Calculated properties

Within GGA-PBEsol, a C54 TiGe2(001) slab (Fddd, #70) (8.7-Å-thick slab) is found to have a computed electronic band gap of 0.00 eV. As measured, bulk TiGe2 (Fddd) has a band gap of 0 eV (metallic, no gap).

The V(Ge)⁰ defect (4-fold site) in rhombohedral GeSi2N4 (R3m, #160) (relative to the pure elements, supercell of 28 atoms) was studied in PET-OMAD-S (machine-learned potential), where its energy of formation equals 9.02 eV.

Within r2SCAN+D3(BJ), a sheet of HfSSe (C2/m) (3 layers) is found to have an effective mass of electrons of 0.36 m_0.

orthorhombic GeC3 (Imm2, #44) was studied in GGA-PBEsol, where its V/N equals 8.6 Å^3/atom.

A sheet of TaAsCl (R3m) (1 layer) was studied in LDA (remark: doubtful), where its work function φ equals 5.25 eV.

An atomically thin sheet of monoclinic In6Se3Te2S (Cm, #8) (2-layer) was studied in PBEsol+D3 (remark: doubtful), where its electron affinity equals 4.39 eV.

Within rev-vdW-DF2, an atomically thin sheet of monoclinic PtSSe (C2/m, #12) (3-layer) is found to have an ionization potential (IP) of 5.36 eV.

trigonal Si3GeO8 (P3, #143) was studied in GGA-PBE (remark: doubtful: the cell and its end members may not have kept one structure), where its alloy formation enthalpy from the P6322 parent compounds SiO2 and GeO2 equals 6.434 meV/atom.

Within GGA-PBEsol, trigonal AlScYN3 (P3m1, #156) is found to have a V/N of 11.2 Å^3/atom.

cubic Ba6N2AsP (Fm-3m, #225) was studied in HSEsol, where its computed electronic band gap equals 0.67 eV.

Within PET-OMat-S (machine-learned potential), orthorhombic TiHfGe2Si2 (F222, #22) (remark: without LO-TO splitting) is found to have a highest Γ-point phonon frequency of 354 cm-1.

cubic TiZrBa2O6 (Fm-3m, #225) was studied in GGA-PBE (remark: doubtful), where its highest phonon frequency at q = 0 for the cell used in the calculation equals 753.9 cm-1.